Formula & Space group & Functional & Remark & Formation energy per atom [eV/atom] \\
\hline
Zr$_{3}$NbAl$_{2}$C$_{2}$ & P3m1, no. 156 & LAK & doubtful: it includes the strain energy of another functional's geometry & -0.68 \\
In$_{2}$GaAl$_{2}$As$_{5}$ & I-4m2, no. 119 & r²SCAN & - & -0.48 \\
LaMnSiN & P4/nmm, no. 129 & GGA-PBEsol & - & -1.02 \\
Mn$_{2}$RuGaN & P4/mmm, no. 123 & DFT-LDA & doubtful: it includes the strain energy of another functional's geometry & -0.33 \\
Ga8P7As & Fmm2 & PBEsol+D3 & doubtful: it includes the strain energy of another functional's geometry & -0.38 \\
NbCrB2 & Amm2 & SCAN & doubtful: it includes the strain energy of another functional's geometry & -0.53 \\
orthorhombic Nb3WCN2 & #44 & BEEF-vdW & doubtful: it includes the strain energy of another functional's geometry & -0.63 \\
NbMoTe$_{4}$ & Amm2, no. 38 & revTPSS & doubtful: it includes the strain energy of another functional's geometry & -0.38 \\
Pb3GeSe4 & R-3m & mBEEF & doubtful: it includes the strain energy of another functional's geometry & -0.39 \\
Ta$_{2}$Co & I4/mcm, no. 140 & SevenNet-0 (machine-learned potential) & - & -0.28 \\
Ru$_{2}$Sb$_{3}$ & R-3c, no. 167 & GGA-PBEsol & - & -0.11 \\
Ga$_{5}$B$_{2}$P$_{4}$Sb$_{3}$ & R3m, no. 160 & DFT-LDA & doubtful: it includes the strain energy of another functional's geometry & -0.09 \\
PbCd$_{2}$SnSe$_{4}$ & Pmmm, no. 47 & HSE & doubtful: it includes the strain energy of another functional's geometry & -0.51 \\
MgCoAl$_{4}$O$_{8}$ & F-43m, no. 216 & GGA-PBEsol & - & -2.72 \\
Zr$_{4}$RuAu & P4/mmm, no. 123 & SCAN & doubtful: it includes the strain energy of another functional's geometry & -0.53 \\
Hf$_{3}$TiRh$_{4}$Ge$_{4}$ & Pm, no. 6 & r2SCAN+SOC & doubtful: it includes the strain energy of another functional's geometry & -0.90 \\